Simulation summary

Within r2SCAN+rVV10, the (001) surface of Hf2Mo2C3 in C2/m (15.6 Å film) is found to have a work function Φ of 4.1 eV.
orthorhombic Ta3Mo2Rh (010) in Cmmm, No. 65 (6.7-Å-thick slab) was studied in hybrid DFT (HSE06), where its work function Φ equals 4.7 eV.
The (010) surface of Sr2IrAuIn4 in Amm2 (6.7 Å film) was studied in DFT (LDA), where its work function Φ equals 3.1 eV.
The (100) surface of MgLa2Y in I-4m2 (9.9 Å film) was studied in DFT (r2SCAN), where its work function Φ equals 2.9 eV.
tetragonal Ta2MoO6 (001) in P42/mnm, No. 136 (12.8-Å-thick slab) was studied in vdW-DF-cx, where its work function Φ equals 3.7 eV.
Within DFT (LDA), a sheet of rhombohedral Ta2CSb2 in R-3m, No. 166 (2 layers thick) (remark: doubtful) is found to have a work function Φ of 4.7 eV.
Within GAM, orthorhombic InAlAsSb (100) in Pmmn, No. 59 (22.5-Å-thick slab) is found to have a work function Φ of 3.9 eV.
The (11-20) surface of Sr2LaRh in R3m (10.4 Å film) was studied in DFT (LDA), where its work function Φ equals 2.7 eV.
orthorhombic HfNiP (010) in Pnma, No. 62 (7.3-Å-thick slab) was studied in DFT-PBEsol, where its work function Φ equals 4.2 eV.
Within hybrid DFT (HSE06), tetragonal NbPdZn2 (110) in P4/mmm, No. 123 (6.1-Å-thick slab) is found to have a work function Φ of 4.4 eV.
Within DFT (r2SCAN), tetragonal Ca2Ir2In (100) in P4/mbm, No. 127 (13.7-Å-thick slab) is found to have a work function Φ of 2.9 eV.
Within rev-vdW-DF2, a sheet of TaSeTe in P3m1 (4 layers) (remark: doubtful) is found to have a work function Φ of 4.8 eV.